With LDA, we obtain for Ga3InSe3S in P3m1, No. 156 (biaxial ε∥ = -1.6%, (0001) plane) a strain energy Es of 4.460 meV atom⁻¹ and a direction-averaged in-plane stress σip (positive for tension) of -1.899 GPa.
With SevenNet-l3i5 (machine-learned potential), we obtain for ReWO6 in P4/mmm, No. 123 (under +3.6% shear between [001] and [100]) a strain energy Es of 3.246 meV atom⁻¹ and a shearing stress of 2.069 GPa.
With LDA, we obtain for cubic SrTiO3 in Pm-3m (+1% uniaxial strain along [110]) a strain energy Es of 1.101 meV atom⁻¹ and a σ (uniaxial, tension positive) of 3.130 GPa.
With GFN1-xTB (tight binding), we obtain for GaW4S8 in F-43m, No. 216 (biaxial ε∥ = +0.75%, (001) plane) a strain energy Es of -1.799 meV atom⁻¹ and a direction-averaged in-plane stress σip (positive for tension) of 0.505 GPa.
With PET-OMat-S (machine-learned potential), we obtain for Sc3BSn in Pm-3m, No. 221 (uniaxial strain ε = +2% along [111]) a strain energy Es of 3.658 meV atom⁻¹ and a σ (uniaxial, tension positive) of 2.888 GPa.
With PET-OMat-S (machine-learned potential), we obtain for RhRu5 in P-3m1, No. 164 (biaxial ε∥ = +2.4%, (0001) plane) a strain energy Es of 26.20 meV atom⁻¹ and a direction-averaged in-plane stress σip (positive for tension) of 11.75 GPa.
Calculations on SnCdCu2 in P-6m2, No. 187 (biaxial ε∥ = +1.2%, (11-20) plane) with PBEsol (remark: doubtful) yield a strain energy Es of 0.732 meV atom⁻¹.
Calculations on SnNiCu2 in Cmcm, No. 63 (biaxial ε∥ = -0.5%, (001) plane) with PET-OMat-S (machine-learned potential) yield a strain energy Es of 0.373 meV atom⁻¹ and a direction-averaged in-plane stress σip (positive for tension) of -0.882 GPa.
Calculations on NbTaLiNaO6 in C2, No. 5 (biaxial ε∥ = +2%, (100) plane) with SevenNet-l3i5 (machine-learned potential) yield a strain energy Es of 4.427 meV atom⁻¹ and a direction-averaged in-plane stress σip (positive for tension) of 2.559 GPa.
Calculations on NbGaS4 in P2/m, No. 10 (biaxial ε∥ = -1.5%, (100) plane) with PET-OMAD-S+D3(BJ) (machine-learned potential) yield a strain energy Es of 3.920 meV atom⁻¹ and a direction-averaged in-plane stress σip (positive for tension) of -2.370 GPa.
With PBE, we obtain for Ge3SSeTe in Cm, No. 8 (uniaxial strain ε = +0.8% along [001]) a strain energy Es of 0.122 meV atom⁻¹ and a σ (uniaxial, tension positive) of 0.226 GPa.
With PET-OMat-S (machine-learned potential), we obtain for GeSi3O8 in Immm, No. 71 (biaxial ε∥ = +3%, (010) plane) a strain energy Es of 30.52 meV atom⁻¹ and a direction-averaged in-plane stress σip (positive for tension) of 17.98 GPa.
Calculations on GaInLa in P-6m2, No. 187 (+1.5% biaxial strain parallel to (10-10), zero out-of-plane strain) with PET-OMat-S (machine-learned potential) yield a strain energy Es of 4.559 meV atom⁻¹ and a direction-averaged in-plane stress σip (positive for tension) of 1.742 GPa.
With PET-OMat-S (machine-learned potential), we obtain for VTaTi2O8 in Pmm2, No. 25 (under +1.5% shear between [100] and [001]) a strain energy Es of 0.067 meV atom⁻¹ and a shearing stress of 0.490 GPa.
With PBEsol, we obtain for ZnCdSe2 in R3m, No. 160 (biaxial ε∥ = +2%, (0001) plane) a strain energy Es of 5.628 meV atom⁻¹ and a direction-averaged in-plane stress σip (positive for tension) of 1.932 GPa.
With GFN1-xTB (tight binding), we obtain for SnSi3C4 in P-43m, No. 215 (uniaxial strain ε = +0.8% along [111]) a strain energy Es of 0.820 meV atom⁻¹ and a σ (uniaxial, tension positive) of 2.830 GPa.